Computed values

compound & space group & theory & elastic stiffness c33 [GPa] & elastic stiffness c44 [GPa] & elastic stiffness c66 [GPa] \\
\hline
PbBi2S4 & Pnma & r2SCAN+rVV10 & 77.7 & 39.3 & 23.9 \\
CuSe3Br & Pmna, No. 53 & PBE+D3 & 66.1 & 16.0 & 11.3 \\